DFT results

Formula; Space group; Case; Method; Calculated widest gap near the Fermi level [eV]; Calculated gap between filled and empty levels [eV]
hexagonal GeHfO4; P63mc, No. 186; neutral vacancy on the O sublattice (site 2 of 2), 36-atom supercell; HSE06@PBE; 4.941; 4.941
hexagonal trilithium phosphide; -; Si at the P position, biaxial ε∥ = +2% on (0001), doping level 1/18; DFT (LDA); 0.501; 0.000